With transition-state theory on r2SCAN+rVV10, we obtain for the reaction N-Zr(NMe2)3* + NH3 + NH3 → N-Zr(NH2)(NMe2)2* + HNMe2 + NH3 (co-reactant's ligand exchange; following N-H* + Zr(NMe2)4 → N-Zr(NMe2)3* + HNMe2; the grafted Zr is bonded to one NH and one NH2 of the surface) on (0001)-oriented beta-Si3N4 with surface concentrations of 6.0 NH2/nm2 and 6.0 NH/nm2 (1.50 nm² surface cell) (remark: this method missed its lab check on barriers; the products lie above the transition state) a base-10 log of the elementary-step rate constant, in s⁻¹, from the adsorbed initial state at 100 °C of 1.3, a base-10 log of the elementary-step rate constant, in s⁻¹, from the adsorbed initial state at 200 °C of 3.4, a base-10 log of the elementary-step rate constant, in s⁻¹, from the adsorbed initial state at 300 °C of 4.7 and a base-10 log of the elementary-step rate constant, in s⁻¹, from the adsorbed initial state at 400 °C of 5.7. With transition-state theory on HSE06-D3(BJ)//r2SCAN+rVV10, we obtain for the reaction O-SiH2Me* + NH3 → O-SiHMe(NH2)* + H2 (co-reactant's ligand exchange; following O-H* + SiH3Me → O-SiH2Me* + H2; the grafted Si is bonded to one O of the surface) on (101) surface of α-cristobalite SiO2 with 4.9 Q³ silanols per nm² (1.63 nm² surface cell) (remark: r2SCAN+rVV10 missed its lab check on barriers; a higher saddle may lie on the way) a base-10 log of the elementary-step rate constant, in s⁻¹, from the adsorbed initial state at 300 °C of -0.7 and a base-10 log of the elementary-step rate constant, in s⁻¹, from the adsorbed initial state at 400 °C of 0.9. Calculations on the reaction Si-H* + WCl5 → Si-WCl4* + HCl (ligand exchange on a hydrogen-ended surface) on (2×1) dimer reconstruction of silicon (100) bearing one chemisorbed hydrogen atom on each dimer atom (1.18 nm² surface cell) with transition-state theory on HSE06-D3(BJ)//r2SCAN+rVV10 (remark: not checked against measurements) yield a base-10 log of the elementary-step rate constant, in s⁻¹, from the adsorbed initial state at 400 °C of 6.0. Calculations on the reaction N (adatom) + Si (top layer) → N (top layer) + Si (adatom) (an adatom's exchange into the top layer) on clean Si0.75Ge0.25(001)-2×1, strained to the lattice of Si (−1.0%) (2.36 nm² cell) with transition-state theory on rev-vdW-DF2//r2SCAN+rVV10 (remark: not checked against measurements; may be too high, as neighbouring dimers tilt alike at a saddle; one random arrangement of the alloy) yield a log10[k(400 °C)/s⁻¹] of 8.0, a log10[k(600 °C)/s⁻¹] of 9.2, a log10[k(800 °C)/s⁻¹] of 9.9 and a log10[k(1000 °C)/s⁻¹] of 10.4. Calculations on the etch step (*Ge)2(*GeH)GeF + HF(g) → (*Ge)2GeF2 + *GeH2 (HF breaking the Ge-Ge dimer bond) on (2×1) Ge(100) with one hydrogen atom chemisorbed on each atom of the surface dimers (1.28 nm² supercell) with transition-state theory on r2SCAN+rVV10 (remark: this method missed its lab check on barriers) yield a log base 10 of the per-second reaction rate constant of the adsorbed species at 25 °C of -11.0, a log base 10 of the per-second reaction rate constant of the adsorbed species at 250 °C of -0.8 and a log base 10 of the per-second reaction rate constant of the adsorbed species at 600 °C of 4.7. With transition-state theory on ωB97M-V//r2SCAN+rVV10, we obtain for the reaction O-H* + AlMe2(OiPr) → O-AlMe(OiPr)* + CH4 (first ligand exchange) on chlorinated α-Al2O3(0001) (terminal Cl: 5.1 per nm², bridging OH: 5.1 per nm²) (surface cell area 1.37 nm²) (remark: r2SCAN+rVV10 missed its lab check on barriers) a log10[k(100 °C)/s⁻¹], starting from the adsorbed state of -4.0, a log10[k(200 °C)/s⁻¹], starting from the adsorbed state of -0.7, a log10[k(300 °C)/s⁻¹], starting from the adsorbed state of 1.4 and a log10[k(400 °C)/s⁻¹], starting from the adsorbed state of 2.9. With transition-state theory on r2SCAN+rVV10, we obtain for the reaction Al(CH3)2* → AlCH3* + CH3* (decomposition of an adsorbed fragment; the group's CH3 moves to a surface In atom that is bonded to its site, and its Al atom bonds to a surface P atom that is two bonds from its site) at two bonded surface atoms (In-CH3 and P-Al(CH3)2) on otherwise bare InP(110) (surface cell area 1.47 nm²) (remark: this method missed its lab check on barriers; the surface rearranged as it relaxed) a log10 of the rate constant in s⁻¹ from the start of the path at 400 °C of 7.2, a log10 of the rate constant in s⁻¹ from the start of the path at 550 °C of 8.2 and a log10 of the rate constant in s⁻¹ from the start of the path at 700 °C of 8.9. Calculations on the ligand transfer F* + Hhfac → hfac* + HF, which hands hfac to a top Ga atom (originally bonded to 3 N and 3 F) on GaN(0001), with three F for every four top Ga atoms (1.40 nm² cell) with transition-state theory on r2SCAN+rVV10 (remark: this method missed its lab check on barriers; a higher saddle may lie on the way; other bonds change too; the polar slab has an unscreened field; the products lie above the transition state) yield a log10 of the kinetic constant in s⁻¹ for the adsorbed molecule passing over the barrier at 150 °C of 7.2, a log10 of the kinetic constant in s⁻¹ for the adsorbed molecule passing over the barrier at 250 °C of 8.2 and a log10 of the kinetic constant in s⁻¹ for the adsorbed molecule passing over the barrier at 350 °C of 8.9.